DFT results

C14H6BiClN2O4 (No. 2) was studied in r2SCAN+rVV10, where its bulk-to-shear modulus ratio equals 2.48, its longitudinal sound velocity v_L equals 3.07 km/s, its v_t equals 1.58 km/s, its average speed of sound equals 1.76 km/s, its T_D equals 236 K and its κ_L,min equals 0.70 W m-1 K-1.
N8Sc3TiZr3 (No. 166) was studied in r2SCAN (remark: metallic, and in good metals electrons carry most of the heat), where its bulk-to-shear modulus ratio equals 1.36, its longitudinal sound velocity v_L equals 9.10 km/s, its v_t equals 5.55 km/s, its average speed of sound equals 6.13 km/s, its T_D equals 796 K and its κ_L,min equals 2.1 W m-1 K-1.
Within r2SCAN, SrEu2NpO6 (C2/m) is found to have a bulk-to-shear modulus ratio of 2.51, a longitudinal sound velocity v_L of 4.45 km/s, a v_t of 2.27 km/s, an average speed of sound of 2.54 km/s, a T_D of 300 K and a κ_L,min of 0.78 W m-1 K-1.
Au3In6Sr2 (No. 189) was studied in r2SCAN (remark: metallic, and in good metals electrons carry most of the heat), where its bulk-to-shear modulus ratio equals 2.64, its longitudinal sound velocity v_L equals 3.23 km/s, its v_t equals 1.62 km/s, its average speed of sound equals 1.82 km/s, its T_D equals 183 K and its κ_L,min equals 0.41 W m-1 K-1.
Within r2SCAN, GeMg6Sn2 (No. 71) is found to have a bulk-to-shear modulus ratio of 1.24, a longitudinal sound velocity v_L of 5.41 km/s, a v_t of 3.38 km/s, an average speed of sound of 3.72 km/s, a T_D of 382 K and a κ_L,min of 0.81 W m-1 K-1.
Within r2SCAN, I6K2O18Zr (No. 148) is found to have a bulk-to-shear modulus ratio of 1.26, a longitudinal sound velocity v_L of 3.46 km/s, a v_t of 2.14 km/s, an average speed of sound of 2.36 km/s, a T_D of 279 K and a κ_L,min of 0.68 W m-1 K-1.
Within r2SCAN+rVV10, Cs2Se6Y2Zr (No. 12) is found to have a bulk-to-shear modulus ratio of 1.70, a longitudinal sound velocity v_L of 3.63 km/s, a v_t of 2.08 km/s, an average speed of sound of 2.31 km/s, a T_D of 215 K and a κ_L,min of 0.42 W m-1 K-1.
ZnTe (P63mc) was studied in r2SCAN+rVV10, where its bulk-to-shear modulus ratio equals 2.09, its longitudinal sound velocity v_L equals 3.88 km/s, its v_t equals 2.10 km/s, its average speed of sound equals 2.34 km/s, its T_D equals 229 K and its κ_L,min equals 0.49 W m-1 K-1. Measurements on ZnTe (F-43m) find a longitudinal speed of sound of 3.8 km/s (298 K) and a Debye temperature of 223 K.
Ni4Pt4V (No. 139) was studied in r2SCAN (remark: metallic, and in good metals electrons carry most of the heat), where its bulk-to-shear modulus ratio equals 2.33, its longitudinal sound velocity v_L equals 5.00 km/s, its v_t equals 2.61 km/s, its average speed of sound equals 2.92 km/s, its T_D equals 370 K and its κ_L,min equals 1.0 W m-1 K-1.
Within r2SCAN+rVV10, CuGaP2Cl4 (Ccce) is found to have a bulk-to-shear modulus ratio of 2.04, a longitudinal sound velocity v_L of 2.88 km/s, a v_t of 1.57 km/s, an average speed of sound of 1.75 km/s, a T_D of 180 K and a κ_L,min of 0.40 W m-1 K-1.
Within r2SCAN+rVV10, C22H30FeO4 (No. 2) is found to have a bulk-to-shear modulus ratio of 1.78, a longitudinal sound velocity v_L of 3.73 km/s, a v_t of 2.11 km/s, an average speed of sound of 2.35 km/s, a T_D of 344 K and a κ_L,min of 1.1 W m-1 K-1.
Within r2SCAN, Zr2Zn2Al (Cmmm) (remark: metallic, and in good metals electrons carry most of the heat) is found to have a bulk-to-shear modulus ratio of 1.62, a longitudinal sound velocity v_L of 5.71 km/s, a v_t of 3.32 km/s, an average speed of sound of 3.68 km/s, a T_D of 420 K and a κ_L,min of 1.0 W m-1 K-1.
Within r2SCAN, CoGaMn2 (No. 44) (remark: metallic, and in good metals electrons carry most of the heat) is found to have a bulk-to-shear modulus ratio of 1.49, a longitudinal sound velocity v_L of 5.38 km/s, a v_t of 3.20 km/s, an average speed of sound of 3.54 km/s, a T_D of 448 K and a κ_L,min of 1.2 W m-1 K-1.
Mn3O5 (P-1) was studied in r2SCAN+U, where its bulk-to-shear modulus ratio equals 2.41, its longitudinal sound velocity v_L equals 7.12 km/s, its v_t equals 3.68 km/s, its average speed of sound equals 4.12 km/s, its T_D equals 563 K and its κ_L,min equals 1.7 W m-1 K-1.
Within r2SCAN, ScSi2Y2 (No. 127) (remark: metallic, and in good metals electrons carry most of the heat) is found to have a bulk-to-shear modulus ratio of 1.31, a longitudinal sound velocity v_L of 6.48 km/s, a v_t of 3.99 km/s, an average speed of sound of 4.40 km/s, a T_D of 465 K and a κ_L,min of 1.0 W m-1 K-1.
Within r2SCAN, Lu3Ru (No. 62) (remark: metallic, and in good metals electrons carry most of the heat) is found to have a bulk-to-shear modulus ratio of 2.09, a longitudinal sound velocity v_L of 3.35 km/s, a v_t of 1.81 km/s, an average speed of sound of 2.02 km/s, a T_D of 208 K and a κ_L,min of 0.46 W m-1 K-1.
GaHfRhSc (No. 99) was studied in r2SCAN (remark: metallic, and in good metals electrons carry most of the heat), where its bulk-to-shear modulus ratio equals 2.75, its longitudinal sound velocity v_L equals 4.36 km/s, its v_t equals 2.16 km/s, its average speed of sound equals 2.42 km/s, its T_D equals 276 K and its κ_L,min equals 0.71 W m-1 K-1.
Ti3O (P312) was studied in r2SCAN (remark: metallic, and in good metals electrons carry most of the heat), where its bulk-to-shear modulus ratio equals 2.21, its longitudinal sound velocity v_L equals 7.38 km/s, its v_t equals 3.92 km/s, its average speed of sound equals 4.38 km/s, its T_D equals 548 K and its κ_L,min equals 1.5 W m-1 K-1.
ferrous orthotitanate (No. 15) was studied in r2SCAN+U, where its bulk-to-shear modulus ratio equals 3.13, its longitudinal sound velocity v_L equals 6.95 km/s, its v_t equals 3.29 km/s, its average speed of sound equals 3.70 km/s, its T_D equals 493 K and its κ_L,min equals 1.5 W m-1 K-1. In experiments on Fe2TiO4 (spinel, Fd-3m), the longitudinal speed of sound is 5.68 km/s (polycrystal) and the transverse speed of sound is 2.33 km/s (polycrystal).
CuNi (No. 12) was studied in r2SCAN (remark: metallic, and in good metals electrons carry most of the heat), where its bulk-to-shear modulus ratio equals 2.79, its longitudinal sound velocity v_L equals 5.51 km/s, its v_t equals 2.72 km/s, its average speed of sound equals 3.05 km/s, its T_D equals 409 K and its κ_L,min equals 1.2 W m-1 K-1.
Within r2SCAN, TiCoIr6 (P4/mmm) (remark: metallic, and in good metals electrons carry most of the heat) is found to have a bulk-to-shear modulus ratio of 1.80, a longitudinal sound velocity v_L of 5.45 km/s, a v_t of 3.08 km/s, an average speed of sound of 3.42 km/s, a T_D of 423 K and a κ_L,min of 1.1 W m-1 K-1.
Within r2SCAN, IGZO (No. 160) is found to have a bulk-to-shear modulus ratio of 2.84, a longitudinal sound velocity v_L of 6.44 km/s, a v_t of 3.15 km/s, an average speed of sound of 3.54 km/s, a T_D of 465 K and a κ_L,min of 1.4 W m-1 K-1.
Ruddlesden–Popper O7Sr3V2 was studied in r2SCAN+U, where its bulk-to-shear modulus ratio equals 1.86, its longitudinal sound velocity v_L equals 6.87 km/s, its v_t equals 3.84 km/s, its average speed of sound equals 4.27 km/s, its T_D equals 547 K and its κ_L,min equals 1.5 W m-1 K-1.
CaLa2Se4 (No. 227) was studied in r2SCAN+rVV10, where its bulk-to-shear modulus ratio equals 4.44, its longitudinal sound velocity v_L equals 3.71 km/s, its v_t equals 1.54 km/s, its average speed of sound equals 1.75 km/s, its T_D equals 161 K and its κ_L,min equals 0.36 W m-1 K-1.